sapphire (Al2O3), Ru_Al, spin magnetic moments of 3 and 2 μB in charge states +2 and +1, respectively by r²SCAN (remark: this method missed its lab check) => ε(+/2+) − E_v 0.99 eV, E_c − ε(+/2+) 6.17 eV
S interstitial within a freestanding 2H-MoS2 monolayer by r2SCAN+rVV10 + spin-orbit coupling (remark: the same atoms are lower as another defect; such values missed their lab check) => ε(−/0) − E_v 1.81 eV, E_c − ε(−/0) -0.09 eV, (0/-1) charge transition level relative to the vacuum level -4.31 eV
hexagonal GaN, Va_Ga, overall spin moment 0 μB when the defect charge is +1, 1 μB when it is 0, metastable arrangement when it is 0 by r²SCAN (remark: the spin is unsure; may be a broken-symmetry spin state; this method missed its lab check) => ε(0/+) − E_v 0.20 eV, E_c − ε(0/+) 2.17 eV
diamond cubic Si in Fd-3m, Sc_i, spin magnetic moments of 2 and 3 μB in charge states +1 and 0, respectively by HISS (remark: the spin is unsure; this method missed its lab check) => ε(0/+) − E_v 1.21 eV, E_c − ε(0/+) 0.21 eV; vs observed: Si (Fd-3m): defect level below the conduction band 0.21 eV (for Sc, donor, interstitial, DLTS)
vacancy of N in free-standing monolayer h-BN by HSE (remark: such values missed their lab check) => ε(0/+) − E_v 2.63 eV, (+1/0) charge transition level relative to the vacuum level -3.94 eV, ε(−/0) − E_v 4.74 eV, (0/-1) charge transition level relative to the vacuum level -1.83 eV
ordered Sc0.125Al0.875N in Cm, Na_i, ordered phase of the alloy by DD-RSH-CAM (remark: a lower state may be missing; the carriers may be the host's own; this method missed its lab check) => ε(0/+) − E_v 5.57 eV, E_c − ε(0/+) 0.45 eV
ordered Hf0.5Zr0.5O2 in P21, B_Hf, ordered phase of the alloy by DD-RSH-CAM (remark: a charge may not be stable; the carriers may be the host's own; this method missed its lab check) => ε(2+/3+) − E_v 1.54 eV, E_c − ε(2+/3+) 5.20 eV
4H-SiC in P63mc, Ta on Si's site, in its lowest form at each charge by HSE (remark: not checked against measurements) => ε(0/+) − E_v 2.50 eV, dε(+1/0)/dP, referenced to the VBM 7 meV/GPa, d[E_C − ε(+1/0)]/dP -5 meV/GPa
c-In2O3, B_O by r2SCAN with HSE06 band edges + a hydrogenic model with r2SCAN's band mass (remark: the host's gap may be too narrow) => ε(+/2+) − E_v 2.50 eV, E_c − ε(+/2+) 0.10 eV, ε(0/+) − E_v 2.58 eV, E_c − ε(0/+) 0.03 eV
intralayer Ti interstitial in free-standing monolayer InSe by r2SCAN+rVV10 + spin-orbit coupling (remark: such values missed their lab check) => ε(+/2+) − E_v 0.02 eV, E_c − ε(+/2+) 2.03 eV, (+2/+1) charge transition level relative to the vacuum level -6.22 eV
alpha-Ga2O3, Fe_Ga by r2SCAN with HSE06 band edges (remark: less sure for a partly filled d or f shell; a charge may not be stable; the host's gap may be too narrow; this method missed its lab check) => ε(+/2+) − E_v 1.49 eV, E_c − ε(+/2+) 3.15 eV, ε(0/+) − E_v 1.60 eV, E_c − ε(0/+) 3.04 eV
wurtzite AlN, Al_N, ground-state structure at each charge state q by HSE (remark: not checked against measurements) => ε(−/0) − E_v 4.05 eV, dε(0/-1)/dP, referenced to the VBM 12 meV/GPa, d[E_C − ε(0/-1)]/dP 31 meV/GPa